Computed values

Compound	System	Theory	Shortest nonbonded distance from Ti of the adsorbed species to S of the substrate surface [Å]	Largest Ti-Cl bond length change, adsorbed minus free molecule [Å]
TiCl4 adsorbed on a freestanding MoS2 monolayer with one S vacancy per 16 top-layer S sites	not dissociated, surface concentration 0.72E14 cm-2	r²SCAN+rVV10	3.79	0.007